compound	symmetry	functional	peak p-type ZT at 600 K with the lattice thermal conductivity scaled from 300 K
GeSi<sub>2</sub>Te<sub>6</sub>	C2/c, no. 15	derived from AMSET without the carriers' screening of phonons (r2SCAN's bands fitted to HSE06's, with spin-orbit coupling), and from the phonons' Boltzmann equation (r2SCAN+rVV10)	0.578